Calculated properties

Crystal  Space group  Theory  Remark  Result
LaIn2Sb  P4/mmm  r2SCAN+rVV10  -  ħω_p 6.22 eV; rms Fermi velocity ⟨v_F²⟩^(1/2) 8.76 ×10⁵ m/s; bulk resistivity × electron mean free path 11.7 ×10⁻¹⁶ Ω m²; ωp,min 5.99 eV; maximum plasma energy ħω_p 6.66 eV; resistivity scaling figure of merit ρλ for the best axis 10.5 ×10⁻¹⁶ Ω m²
Mn3Co5  Cmmm  r2SCAN  metallic, and in good metals electrons carry most of the heat  Pugh's ductility index (B/G) 1.68; longitudinal wave velocity 6.49 km s⁻¹; vt 3.74 km s⁻¹; average sound speed v_avg 4.15 km s⁻¹; Debye temperature TD 546 K; glass limit of κ_lat 1.5 W/m·K
Ba2Au3Zn4In  P-4m2  r2SCAN  -  size of the In NMR quadrupolar coupling CQ 202 MHz; highest In NQR frequency 33.6 MHz
KCaZnBr5  C2/c  r2SCAN+rVV10  -  electron occupation of the 3p subshell per potassium atom 6.0; occupied K 3p band center relative to the valence band maximum -11.82 eV; electron occupation of the 3d subshell per zinc atom 10; occupied Zn 3d band center relative to the valence band maximum -5.31 eV; electron occupation of the 4p subshell per bromine atom 5.7; occupied Br 4p band center relative to the valence band maximum -1.15 eV